antipolar orthorhombic Pbca ZrO2, +1% biaxial strain relative to the polar phase's (011) plane, lowest-energy orientation for this phase by DFT (LDA) (remark: not checked against measurements) => energy relative to the polar Pca21 film -9.8 meV per formula unit
nitrogen-substituted ZrO2 in the antipolar orthorhombic Pbca structure (3.12% of anion sites substituted, compensating vacancies on 1.56% of oxygen sites), in-plane lattice fixed to that of the (111)-oriented polar phase under -2% biaxial strain, own lowest-energy orientation, Zr32O61N2 supercell by HSE06 on r2SCAN+rVV10 geometries (remark: not checked against measurements) => energy relative to the polar Pca21 film -7.1 meV per formula unit
antipolar orthorhombic Pbca HfO2 with an erbium cation fraction of 6.25% and a compensating oxygen-vacancy concentration of 1.56% of O sites, Hf30Er2O63 SQS supercell, one configuration, matched to the polar phase's (111) plane at +2% biaxial strain, own lowest-energy orientation by HSE06 on r2SCAN+rVV10 geometries (remark: not checked against measurements) => energy relative to the polar Pca21 film -6.4 meV per formula unit
monoclinic Hf0.5Zr0.5O2, space group P21/c, Hf16Zr16O64 SQS supercell, one configuration, matched to the polar phase's (101) plane at -2% biaxial strain, own lowest-energy orientation by DFT (r2SCAN) (remark: not checked against measurements; the monoclinic phase is strongly distorted) => energy relative to the polar Pca21 film 9.6 meV per formula unit
antipolar orthorhombic (Pbca) HfO2 with Y on 6.25% of the cation sites and Nb on 6.25% of the cation sites, clamped to the polar phase's (001) plane at -2% biaxial strain, in its own lowest orientation, one quasi-random Hf28Y2Nb2O64 cell by DFT (LDA) (remark: not checked against measurements) => energy relative to the polar Pca21 film -47.5 meV per formula unit
antipolar orthorhombic Pbca HfO2 with a gadolinium cation fraction of 6.25% and a compensating oxygen-vacancy concentration of 1.56% of O sites, Hf30Gd2O63 SQS supercell, one configuration, matched to the polar phase's (001) plane at +2% biaxial strain, own lowest-energy orientation by r2SCAN+rVV10 (remark: not checked against measurements) => energy relative to the polar Pca21 film -24.4 meV per formula unit
polar o-Hf0.5Zr0.5O2 with 3.12% of the cations replaced by Ba and 1.56% of the O sites left vacant as compensation, Zr16Hf15BaO63 SQS supercell, one configuration, matched to the polar phase's (111) plane at +1% biaxial strain, own lowest-energy orientation by r2SCAN+rVV10 (remark: not checked against measurements) => energy relative to the polar Pca21 film 0.0 meV per formula unit
monoclinic (P21/c) HfO2 with Be on 3.12% of the cation sites and compensating vacancies on 1.56% of the O sites, clamped to the polar phase's (001) plane at +2% biaxial strain, in its own lowest orientation, one quasi-random Hf31BeO63 cell by DFT-PBEsol (remark: not checked against measurements) => energy relative to the polar Pca21 film -95.2 meV per formula unit